Crystal & Symmetry & System & Functional & Remark & Result \\
\hline
HBr/α-Al2O3(1-102) adsorption system (1.6 molecules nm⁻², initially clean surface) & - & surface unit cell of 1.22 nm² & r²SCAN+rVV10 & - & mean Bader charge (added H bonded to 1 O) 0.61 e; mean H-O bond length (added H bonded to 1 O) 0.994 Å \\
O-vacancy defect in an a-In-Nb-O film composition of In:Nb = 5:1 (atomic) & - & O site with 2 In + 1 Nb neighbours, averaged over 3 sites & HSE06 & a learned potential made the glass; not checked against measurements; the RPA puts such levels lower in energy; single trapped electrons weren't searched, and may be lower in hybrids; some of its traps are shallow in r2SCAN, and may ionise in a larger cell; at some sites another trap is over 1 eV lower & transition level below conduction band (+2/0) -0.18 eV; transition level below conduction band (+2/0, after any downhill hop at each charge) -0.11 eV \\
TaN/o-Hf0.5Zr0.5O2/TaN stack in short circuit ((001)-oriented Pca2_1 film, Ta-terminated (111) electrodes) & - & cation-ordered alloy, 8 cation planes thick, rocksalt TaN coherently strained to the film, sharp interfaces, no domain walls, P with respect to cubic fluorite, nitrogen excess of 1/2 per outermost cation at the upper interface, P away from that interface & RPBE on r²SCAN+rVV10 geometries & the same calculation in HSE06 missed its lab check; an electrode reconstructed & electron barrier (interface that the polarization points away from) 0.91 eV; electron barrier (interface that the polarization points toward) 1.65 eV; hole barrier (interface that the polarization points away from) 3.27 eV; hole barrier (interface that the polarization points toward) 2.52 eV \\
Hf2Si2O5N2 glass & - & reaction Si-O + HCl → Si-Cl + H-O of one molecule with one Si-O bond, at one 1.6 Å bond picked for a low transition state and for a low product, with the attacked Si bonded to 3 O and 1 N, and the leaving O to 1 Si and 1 Hf at an angle of 137° to the bond & PBE0-D3(BJ) on r²SCAN+rVV10 geometries & a learned potential made the glass; the attacked bond doesn't fully break; a higher saddle may lie on the way & calculated gap of the cell at Γ (at the transition state) 4.97 eV \\
Sr-site co-substituted SrZrO3 perovskite (1 Bi + 1 Li, 8-f.u. cell) & - & unstressed, most stable arrangement identified, Pm space group & PBEsol & not checked against measurements & calculated band gap 3.65 eV \\
H2 on Si-terminated Mo3Si(110) with 14.8 O atoms per nm² preadsorbed & - & 1.35 nm² surface supercell & r²SCAN+rVV10//rev-vdW-DF2 & the same calculation in rev-vdW-DF2 missed its lab check on clean surfaces; the surface itself rearranges; the layer rearranges into a lower form than its reference; it binds differently on the clean surface & change in adsorption energy from the clean surface (positive if weaker) 0.38 eV \\
hydroxylated α-cristobalite SiO2(101) with 4.9 single silanols per nm² & - & reaction O-Mn(iPr-amd)* + NH3 → O-Mn(NH2)* + HiPr-amd (co-reactant's ligand exchange; following O-H* + Mn(iPr-amd)2 → O-Mn(iPr-amd)* + HiPr-amd; the grafted Mn is bonded to one O and one OH of the surface; iPr-amd = N,N'-diisopropylacetamidinato), surface cell area 1.63 nm² & transition-state theory on ωB97M-V//r²SCAN+rVV10 & r2SCAN+rVV10 missed its lab check on barriers; a barrierless path may exist & log10 of the rate of crossing the barrier in s⁻¹ (from the gas at 1 Torr, per free site, 200 °C) 0.8; log10 of the rate of crossing the barrier in s⁻¹ (from the gas at 1 Torr, per free site, 300 °C) 1.0; log10 of the rate of crossing the barrier in s⁻¹ (from the gas at 1 Torr, per free site, 400 °C) 1.2; log10 of the rate constant of crossing the barrier in s⁻¹ (from the adsorbed state, 100 °C) 0.3; log10 of the rate constant of crossing the barrier in s⁻¹ (from the adsorbed state, 200 °C) 2.8; log10 of the rate constant of crossing the barrier in s⁻¹ (from the adsorbed state, 300 °C) 4.5 \\
amorphous In-Ga-Zn oxide (In:Ga:Zn = 2:3:1) & - & H atom (of a hydroxyl; nearest O at 1.017 and 1.59 Å; its O has Zn at 2.02 Å (which has 4 O), In at 2.19 Å (6 O), In at 2.25 Å (6 O)) at interstitial H (charge +1; as a hydroxyl; nearest metals Ga at 2.5 Å, In at 2.6 Å, Zn at 2.7 Å, In at 2.8 Å and Ga at 2.8 Å) & r2SCAN & such values missed their lab check, which had only other elements; a learned potential made the glass & quadrupole coupling C_Q of ²H 0.156 MHz; field-gradient asymmetry η 0.06 \\
SiH3SiH2 adsorbed on Ni-terminated δ-Ni2Si(100) (axes b < a < c) precovered with 22.9 Ni per nm² & - & 1.05 nm² surface supercell & rev-vdW-DF2 & this method missed its lab check on clean surfaces; a pose with a barely broken bond is lower; an adsorbed state may be short-lived & formation energy (against SiH4(g) and H2(g)) -2.90 eV \\
low-density a-InGaZnO4 model with ρ = 4.75 g·cm⁻³ & - & H atom (neighbours In at 1.79 Å (which has 4 O), In at 2.16 Å (5 O); nearest O at 2.80 and 2.82 Å) at an O vacancy holding one H (charge 0; as H on metal; the missing O was bonded to 2 In, 1 Ga and 1 Zn; nearest metals In at 1.9 Å, In at 2.5 Å, Zn at 2.6 Å, Ga at 2.9 Å and Zn at 3.4 Å) & LAK on r²SCAN geometries & not checked against measurements; a learned potential made the glass; it may ionize in a larger cell; this form is never the stable one in HSE06 & isotropic ¹H hyperfine coupling 12.8 MHz; principal ¹H hyperfine value (smallest in size) 12.1 MHz; principal ¹H hyperfine value (middle in size) 12.3 MHz; principal ¹H hyperfine value (largest in size) 14.0 MHz \\
initially bare Ru(0001), then modified (added O: 1.3 per nm²) & - & recoil ejection of Ru from the surface, kick along the outward normal to the Ru atom, which has 9 Ru-Ru and 1 Ru-O bonds to the surface and lies 1.09 Å below the highest atom, 0.76 nm² cell at 0 K, one trajectory after a recoil of 9.393 eV & r²SCAN molecular dynamics & - & kinetic energy of the Ru along the normal (at 13.97 fs) 7.90 eV; kinetic energy of the Ru along the normal (at 25.96 fs) 6.62 eV; kinetic energy of the Ru along the normal (at 41.66 fs) 5.38 eV; kinetic energy of the Ru along the normal (at 59.2 fs) 3.98 eV; kinetic energy of the Ru along the normal (at 77.2 fs) 2.89 eV; kinetic energy of the Ru along the normal (at 101.2 fs) 1.88 eV \\
amorphous In-Ga-Zn oxide (In:Ga:Zn = 2:1:3) & - & O atom (bonded to 1 In and 2 Zn at 1.90 to 2.11 Å), defect-free, quenched sample 4 & HSE06 on r²SCAN geometries & such values missed their lab check; a learned potential made the glass & quadrupole coupling C_Q of ¹⁷O 3.72 MHz \\
pristine NiAl(110) & - & ordered monolayer of the carboxylic acid C8H8O2 (R-COOH → RCOO* + ½ H2, R = benzyl) & BEEF-vdW on rev-vdW-DF2 geometries & not checked against measurements; a small difference, which magnifies errors & reaction energy per added molecule (on going from 3.46 to 4.33 per nm², negative if favourable) -1.2 eV \\
amorphous InZnO_x (In/Zn = 5/1) & - & In atom (bonded to 6 O; 2.93 Å from the defect) at interstitial H (charge -1; as a hydroxyl; nearest metals In at 2.4 Å, Zn at 2.5 Å, In at 2.7 Å, In at 2.9 Å and In at 2.9 Å) & LAK on r²SCAN geometries & such values missed their lab check, which had only other elements; a learned potential made the glass; it may ionize in a larger cell; metals trap two of the electrons, and in HSE06 such forms are almost never as stable as charge +1 & quadrupole coupling C_Q of ¹¹⁵In 355 MHz \\
S on Si's site near the interface of SiO2 on Si(001) & - & 4.0 Å into the Si from interface 1 & TASK & one site in one model; shallow levels aren't counted & stable charge with the Fermi level at the VBM of Si 1 e; stable charge with the Fermi level at the CBM of Si 0.00 e \\
amorphous InGaO_x (In/Ga = 3/1) & - & O atom (bonded to 4 In at 2.15 to 2.26 Å), quenched structure 5, no defects & HSE06 on r²SCAN geometries & such values missed their lab check; a learned potential made the glass & quadrupole coupling C_Q of ¹⁷O 1.87 MHz \\
F-terminated amorphous HfO2 (6.7 F nm⁻²) & - & surface O atom (bonded to O and 3 Hf; 4.7 Å below the adsorbate-free surface's top heavy atom; one of 2 alike) beside reacted ClF3 (split into ClF2 (on Hf) and F (on Hf)), θ = 0.84 nm⁻² & r²SCAN+rVV10 & one small patch, and a learned potential made the glass; the surface is metastable, as it has a lower form; other products may be lower & bond length O-O 1.46 Å; shortest bond length O-Hf 2.22 Å; longest bond length O-Hf 2.47 Å \\
H-substituted anatase TiO2 (I41/amd) ([H] = 1.8×10²¹ cm⁻³, 3.12% of O sites) & - & periodically repeated neutral dopants, lattice constants fixed at the undoped r2SCAN values, no SOC & LAK on r²SCAN geometries & the same calculation in HSE06 missed its lab check & calculated change in the band gap on doping (between the host-like band edges) 0.163 eV \\
C & Fd-3m & B_i defect, total spin moment of 0 μB in the -1 charge state and 1 μB in the -2 charge state, with a metastable structure in the -1 charge state & HISS & the same atoms are lower as another defect & mass-weighted displacement ΔQ between the charge states (-1/-2) 0.82 amu^½ Å; largest displacement of an atom between the charge states (-1/-2) 0.11 Å \\
bare β-Si3N4(0001) & - & intact adsorbed SiMe4, coverage 0.67 per nm² & r²SCAN on r²SCAN+rVV10 geometries & the surface is metastable, as it has a lower form; at best metastable, as a reacted form is lower & shift of the vacuum level by the adsorbate (relative to the adsorbate-free surface) -0.99 eV \\
bare, unpassivated (-111) surface of the monoclinic polymorph of ZrO2 & - & N atom (bonded to 2 H and N, and to Zr of the surface; donating an H bond to O) of intact adsorbed N2H4, θ = 0.75 nm⁻² & r²SCAN+rVV10 & - & shortest bond length N-H 1.02 Å; longest bond length N-H 1.04 Å; bond length N-N 1.45 Å; bond length N-Zr (to the surface) 2.48 Å; hydrogen-bond length from H to its acceptor (donated to O) 1.88 Å; height above the adsorbate-free surface's top heavy atom 0.9 Å \\
GaN & - & B_Ga–Zn_Ga pair, lowest-energy structure taken separately for each charge & r2SCAN & not checked against measurements & relaxation volume (charge 0) -5.4 Å³; slope of the formation energy with tensile biaxial strain in the (001) plane (charge 0) 57 meV/%; slope of the formation energy with tensile strain under uniaxial stress along [100] (charge 0, minimum over orientations) 0 meV/%; slope of the formation energy with tensile strain under uniaxial stress along [100] (charge 0, maximum over orientations) 52 meV/% \\
neutral complex [MoO(C2O4)(OH)(H2O)2] in water & - & distorted octahedral, doublet, ligand bound by 2 carboxyl O; ligand, in any protonation state: oxalate & ωB97M-V/SMD//B3LYP-D4 with no outer waters & - & lowest Wiberg bond order from Mo to the ligand's carboxyl O 0.47; highest Wiberg bond order from Mo to the ligand's carboxyl O 0.54; Wiberg bond order from Mo to oxo 1.96; Wiberg bond order from Mo to hydroxide 0.79; lowest Wiberg bond order from Mo to water 0.18; highest Wiberg bond order from Mo to water 0.33 \\
otherwise hydrogen-covered silicon (111) face & - & band of the Si-H stretch of SiH bonded to three Si (2 modes per cell) at the reacting site after the step B2H6(g) → BH3* + BH3(g) (at two neighbouring top atoms (bare Si and bare Si)), 1.2 nm² supercell & rev-vdW-DF2 & the product may have lower forms & mean length of the stretching bonds 1.504 Å \\